A (001) slab of tetragonal lanthanum oxide bromide (space group P4/nmm) (Br-terminated, with La beneath) was studied in DFT (r2SCAN), where its outward displacement of the outermost Br atoms relative to the slab centre equals 0.07 angstrom.
A missing Te atom in tetragonal AgInGeTe4 (space group I-4) (Δμ at the growth limit of lowest defect ΔHf) was studied in r²SCAN+rVV10 with HSE06 band edges, where its formation energy at the VBM for charge state +2 equals 1.42 eV, its formation energy at the VBM for charge state +1 equals 1.88 eV, its formation energy at the VBM for charge state 0 equals 1.57 eV, its formation energy at the VBM for charge state -1 equals 2.36 eV and its formation energy at the VBM for charge state -2 equals 3.26 eV.
Within r²SCAN+rVV10, a configurationally random alloy of (BixIr1−x)2Te3 (x = 0.875) (space group R-3m) is found to have a mixing energy per atom (ΔE_mix) of 11.8 meV atom⁻¹, a ΔH_mix/[x(1 − x)] of 0.269 eV per shared site, a calculated density of 7.83 g cm⁻³ and a volume expansion relative to Vegard's rule of 1.3 %.
Within DFT (r2SCAN), the (111) surface of wolframite-type GaTaO4 (space group P2/c) (ending in O over O and O) is found to have a height of occupied surface states above the valence-band maximum (VBM) of 0.43 eV and a direction-averaged surface stress (tensile positive) of 2.6 N/m.